Calculated properties

Within r²SCAN+rVV10 with independent particles and HSE06's gap, where absorption reaches 1 per μm, AlPSe4 (I222, no. 23) (remark: by direct transitions alone, 0.68 eV above the indirect gap) is found to have an absorption onset (α = 1 μm⁻¹) of 2.89 eV.
SrGaSiH (P-3m1) was studied in an independent-particle absorption spectrum (r²SCAN+D3, shifted to HSE06's gap) (remark: by direct transitions alone, 0.20 eV above the indirect gap), where its absorption onset (α = 1 μm⁻¹) equals 0.91 eV.
Within r²SCAN with independent particles and HSE06's gap, where absorption reaches 1 per μm, InNbO3 (I4_1md, no. 109) (remark: by direct transitions alone, 0.55 eV above the indirect gap) is found to have an absorption onset (α = 1 μm⁻¹) of 0.99 eV.
I6Na2Pt (P312, no. 149) was studied in r²SCAN+rVV10 with independent particles and r²SCAN+rVV10's gap, where absorption reaches 1 per μm (remark: by direct transitions alone, 0.19 eV above the indirect gap), where its absorption onset (α = 1 μm⁻¹) equals 1.21 eV.
Within r²SCAN with independent particles and HSE06's gap, where absorption reaches 1 per μm, K3SbS4 (I-43m) (remark: by direct transitions alone, 0.33 eV above the indirect gap) is found to have an absorption onset (α = 1 μm⁻¹) of 3.69 eV.
Within r²SCAN+rVV10 with independent particles and HSE06's gap, where absorption reaches 1 per μm, CdP2 (Pna2_1, no. 33) (remark: by direct transitions alone, 0.39 eV above the indirect gap) is found to have an absorption onset (α = 1 μm⁻¹) of 2.50 eV.
Within r²SCAN with independent particles and HSE06's gap, where absorption reaches 1 per μm, T2-Al2C2Mg (gap: HSE06, wavelength: 589, thickness: 500) (remark: by direct transitions alone, 1.34 eV above the indirect gap) is found to have an absorption onset (α = 1 μm⁻¹) of 3.84 eV.
F6SiTl2 (Fm-3m, no. 225) (gap: own, wavelength: 589, thickness: 500) was studied in r²SCAN with independent particles and r²SCAN's gap, where absorption reaches 1 per μm, where its absorption onset (α = 1 μm⁻¹) equals 5.37 eV.
Within r²SCAN+rVV10 with independent particles and HSE06's gap, where absorption reaches 1 per μm, Ba2IrNbO6 (Fm-3m) (gap: HSE06, wavelength: 589, thickness: 500) is found to have an absorption onset (α = 1 μm⁻¹) of 3.69 eV.
Within r²SCAN with independent particles and HSE06's gap, where absorption reaches 1 per μm, Hg2W2O7 (P-1) is found to have an absorption onset (α = 1 μm⁻¹) of 3.58 eV.
Within r²SCAN+rVV10 with independent particles and r²SCAN+rVV10's gap, where absorption reaches 1 per μm, CdI2-type Se2Sn (remark: by direct transitions alone, 0.57 eV above the indirect gap) is found to have an absorption onset (α = 1 μm⁻¹) of 1.47 eV.
Within r²SCAN+rVV10 with independent particles and r²SCAN+rVV10's gap, where absorption reaches 1 per μm, In2SSe2 (Cc, no. 9) is found to have an absorption onset (α = 1 μm⁻¹) of 1.50 eV.
F4In2OZr (Pnma, no. 62) was studied in r²SCAN+rVV10 with independent particles and HSE06's gap, where absorption reaches 1 per μm, where its absorption onset (α = 1 μm⁻¹) equals 2.90 eV.
Within r²SCAN with independent particles and HSE06's gap, where absorption reaches 1 per μm, hexagonal BaTiO3 (P63/mmc) (remark: 0.34 eV above the gap) is found to have an absorption onset (α = 1 μm⁻¹) of 3.66 eV.
Within r²SCAN with independent particles and HSE06's gap, where absorption reaches 1 per μm, tetragonal BaF4Sn (remark: by direct transitions alone, 0.04 eV above the indirect gap) is found to have an absorption onset (α = 1 μm⁻¹) of 4.62 eV.
rhombohedral In2O3 was studied in r²SCAN with independent particles and G0W0's gap, where absorption reaches 1 per μm (remark: by direct transitions alone, 0.41 eV above the indirect gap), where its absorption onset (α = 1 μm⁻¹) equals 3.40 eV.
Na2CuAs (Cmcm) was studied in an independent-particle absorption spectrum (r²SCAN, shifted to HSE06's gap) (remark: by direct transitions alone, 0.34 eV above the indirect gap), where its absorption onset (α = 1 μm⁻¹) equals 1.63 eV.
CsMoO6Ta (Ima2, no. 46) was studied in r²SCAN with independent particles and G0W0's gap, where absorption reaches 1 per μm (remark: by direct transitions alone, 0.12 eV above the indirect gap), where its absorption onset (α = 1 μm⁻¹) equals 4.50 eV.
Cl2IK (P6_3/mmc, no. 194) was studied in an independent-particle absorption spectrum (r²SCAN, shifted to HSE06's gap), where its absorption onset (α = 1 μm⁻¹) equals 4.22 eV, its IPA optical dielectric constant equals 3.09, its variation of the optical absorption onset with polarisation equals 1.24 eV and its calculated offset of the absorption edge above E_g equals 1.57 eV.
Within r²SCAN+rVV10 with independent particles and r²SCAN+rVV10's gap, where absorption reaches 1 per μm, BrPSn (P3m1, no. 156) is found to have an absorption onset (α = 1 μm⁻¹) of 1.88 eV.
Within r²SCAN with independent particles and HSE06's gap, where absorption reaches 1 per μm, Mg3P2 (P-3m1, no. 164) (remark: by direct transitions alone, 1.13 eV above the indirect gap) is found to have an absorption onset (α = 1 μm⁻¹) of 2.99 eV.
In2LiS2Sb (I-4m2, no. 119) (gap: HSE06, wavelength: 589, thickness: 500) was studied in r²SCAN with independent particles and HSE06's gap, where absorption reaches 1 per μm, where its absorption onset (α = 1 μm⁻¹) equals 0.73 eV.
Within r²SCAN+rVV10 with independent particles and HSE06's gap, where absorption reaches 1 per μm, SbPSe3 (R3m) (remark: by direct transitions alone, 0.05 eV above the indirect gap) is found to have an absorption onset (α = 1 μm⁻¹) of 0.76 eV.
Within r²SCAN with independent particles and G0W0's gap, where absorption reaches 1 per μm, LiMoO6Ta (P-42_1m, no. 113) (remark: by direct transitions alone, 0.62 eV above the indirect gap) is found to have an absorption onset (α = 1 μm⁻¹) of 4.74 eV.